triclinic SnGe3S8 [P1] was studied in PBEsol, where its polycrystalline transverse sound velocity equals 1.815 km s⁻¹ and its Debye temperature derived from elastic moduli equals 204.7 K.
hexagonal SiGe [P-6m2] ((0001) plane strained biaxially by -0.5%) was studied in PBE0-1/3, where its theoretical lowest direct band-gap energy E_dir equals 2.410 eV.